| compound | space group | case | theory | remark | result |
|---|---|---|---|---|---|
| Ta4CoSi | I422 | neutral Ta vacancy, 24-atom cell, from the pure elements | r²SCAN+SOC | - | energy of formation 4.1 eV |
| Sc2S3 | R-3c | (10-10) surface, 7.4 Å film | HISS | - | ionization potential (IP) 7.4 eV |
| tetragonal HfScSn | P4/nmm | - | HSE06 | - | DOS near E_F (about ±0.2 eV) 0.416 states/eV per atom |
| triclinic Mo₂RuTe₄ | P-1 | (001)-oriented surface, thickness t = 14.1 Å | SCAN+rVV10 | - | ionization potential (IP) 4.9 eV |
| tetragonal AsCsP₂Zn₄ | P4/mmm | neutral V_P defect, 32-atom simulation cell | MS0 | - | max. atomic spin moment m_s 0.058 Bohr magnetons |
| VTe4 | Cccm | neutral V vacancy, 30-atom cell, V-rich | r2SCAN | - | energy of formation 1.7 eV |
| trigonal MoNb₂Se₄Te₂ | P3m1 | - | rVV10 | - | unit cell dimension a 3.536 Å; unit-cell parameter c 20.58 Å |
| trigonal Hg₃S₂Se₄Zn₃ | P3m1 | - | HSE06 | - | calculated max. energy gap near E_F 0.660 eV; calculated gap between the highest occupied and lowest unoccupied levels 0.660 eV |
| FeCo5Al6 | Cmmm | (010) surface, 6.0 Å film | r2SCAN | - | work function Φ 4.8 eV |
| tetragonal In₂MgSe₄ | P-42m | neutral In_Mg defect, 28-atom simulation cell | r2SCAN | - | calculated max. energy gap near E_F 1.491 eV; calculated gap between the highest occupied and lowest unoccupied levels 0.000 eV |
| tetragonal Ba₂HfO₄ | I4/mmm | (001)-oriented surface, thickness t = 20.0 Å | PBEsol | doubtful: the cell, or its vacuum, may be too small for this result | electron affinity 0.8 eV |
| orthorhombic RhV | Cmmm | - | HSE06 | - | DOS near E_F (about ±0.2 eV) 0.262 states/eV per atom; mean magnitude of the group velocity on the Fermi surface 4.752 10⁵ m/s |